First-principles data

CaCo2SiP (space group I4mm), (100) surface, 5.7 Å film | LDA (remark: doubtful: it includes the strain energy of another functional's geometry) | surface energy σ: 1.96 J m⁻²
(100)-oriented Ti2Mo2N3 surface (space group I4/mmm), d_slab = 8.4 Å | HSE06 (remark: doubtful: it includes the strain energy of another functional's geometry) | surface energy σ: 1.81 J m⁻²